Simulation summary

Q: What does HSE06 give for AgAuAl2S4 (space group P2221)?
A: The calculated direct gap E_g,dir is 2.404 eV.

Q: What does sX-LDA give for CdHg2ZnTe4 (space group I-4)?
A: The calculated direct gap E_g,dir is 0.736 eV.

Q: What does DD-PBE0 give for NaAlSe2 (space group I-42d)?
A: The calculated direct gap E_g,dir is 4.248 eV.

Task: estimate the CAM-B3LYP result for α-tetrathiafulvalene (C6H4S4) (space group P21/c) (P = 0.5 GPa).
Answer: calculated direct gap E_g,dir 5.089 eV

Q: What does HSE06 give for Ba2SiO4 (space group P21/m) (-1.2% biaxial strain in the (100) plane)?
A: The calculated direct gap E_g,dir is 6.120 eV, the energy difference ΔE with respect to the unstrained lattice is 1.604 meV/atom and the average of the two in-plane principal stresses (tension taken as positive) is -1.027 GPa.

Q: What does BEEF-vdW give for CsRb3P2Br10 (space group Pmm2) (on the lattice of CsRb3P2Cl10)?
A: The calculated direct gap E_g,dir is 2.412 eV.

Q: What does PBEsol give for TlVF6 (space group R-3)?
A: The calculated direct gap E_g,dir is 2.144 eV.

Q: What does r2SCAN0 give for C10H14O4Pt (space group P-1) (biaxial ε_∥ = +0.5%, (001) plane)?
A: The calculated direct gap E_g,dir is 4.610 eV.